DFT results

GGA-PBEsol run on table salt finished: orientationally averaged electronic relative permittivity εr,∞ = 2.569, static refractive index n(0) averaged over directions = 1.603, linear birefringence (e-ray index minus o-ray index) = 0.000; vs expt.: electronic permittivity = 2.25 (cubic), refractive index = 1.49 (halite, at 10600 nm)
GGA-PBEsol run on tetragonal Zn₅S₂Se₂Te [I-4m2], +2% uniaxial strain along [001] (remark: doubtful) finished: orientationally averaged electronic relative permittivity εr,∞ = 7.460, static refractive index n(0) averaged over directions = 2.731
PBE+D3(BJ) run on monoclinic HfZrS₄ [P2/m] (remark: doubtful) finished: orientationally averaged electronic relative permittivity εr,∞ = 9.598, static refractive index n(0) averaged over directions = 3.098
GGA-PBEsol run on trigonal CdZnSe₂ [P3m1] (remark: doubtful) finished: orientationally averaged electronic relative permittivity εr,∞ = 7.995, static refractive index n(0) averaged over directions = 2.828
GGA-PBEsol run on cubic CABB [Fm-3m], -2.25% uniaxial strain along [111] finished: orientationally averaged electronic relative permittivity εr,∞ = 5.505, static refractive index n(0) averaged over directions = 2.346, linear birefringence (e-ray index minus o-ray index) = -0.007
GGA-PBE run on tetragonal Cs₃BrI₂ [I4/mmm], -0.75% biaxial strain in the (001) plane finished: orientationally averaged electronic relative permittivity εr,∞ = 2.790
r²SCAN run on CaF2 [P42/mnm] finished: orientationally averaged electronic relative permittivity εr,∞ = 2.029, static refractive index n(0) averaged over directions = 1.424, linear birefringence (e-ray index minus o-ray index) = 0.032; vs expt.: CaF2 (Fm-3m): size of the birefringence = 0.0025 (evaporated film, from columnar microstructure, optic axis normal to film); CaF2 (fluorite, Fm-3m): electronic permittivity = 2.045, refractive index = 1.4339 (at 589 nm)
GGA-PBEsol run on trigonal MgZnTe₂ [P3m1], +4.5% biaxial strain in the (11-20) plane (remark: doubtful) finished: orientationally averaged electronic relative permittivity εr,∞ = 7.457, static refractive index n(0) averaged over directions = 2.731
r²SCAN run on hexagonal HfSiC₂ [P6₃mc], +0.8% biaxial strain in the (0001) plane finished: orientationally averaged electronic relative permittivity εr,∞ = 10.80
r²SCAN run on BaSe [Fm-3m], on the lattice of SrSe finished: orientationally averaged electronic relative permittivity εr,∞ = 5.297, static refractive index n(0) averaged over directions = 2.301, linear birefringence (e-ray index minus o-ray index) = 0.000; vs expt.: unstrained BaSe (cubic, Fm-3m): refractive index = 2.268 (at 589 nm, 298 K); unstrained BaSe (rock-salt, Fm-3m): electronic permittivity = 4.97
GGA-PBE run on tetragonal barium orthoplumbate [I4/mmm], on the lattice of Ba2SnO4 finished: orientationally averaged electronic relative permittivity εr,∞ = 5.076, static refractive index n(0) averaged over directions = 2.253
GGA-PBE run on trigonal RbTlSnF₆ [P3m1] finished: orientationally averaged electronic relative permittivity εr,∞ = 2.451, static refractive index n(0) averaged over directions = 1.566, linear birefringence (e-ray index minus o-ray index) = -0.029
GGA-PBEsol run on rhombohedral InGa₃P₄ [R3m], +1.5% biaxial strain in the (0001) plane (remark: doubtful) finished: orientationally averaged electronic relative permittivity εr,∞ = 11.30, static refractive index n(0) averaged over directions = 3.362
GGA-PBE run on zinc telluride, +0.75% biaxial strain in the (001) plane (remark: doubtful) finished: orientationally averaged electronic relative permittivity εr,∞ = 9.281; vs expt.: unstrained ZnTe (zincblende, F-43m): electronic permittivity = 7.3
GGA-PBE run on trigonal CdZn₂Te₃ [P3m1], +2% uniaxial strain along [1-100] (remark: doubtful) finished: orientationally averaged electronic relative permittivity εr,∞ = 9.232, static refractive index n(0) averaged over directions = 3.038
PBE+D2 run on rhombohedral ScGaN₂ [R-3m] finished: orientationally averaged electronic relative permittivity εr,∞ = 9.043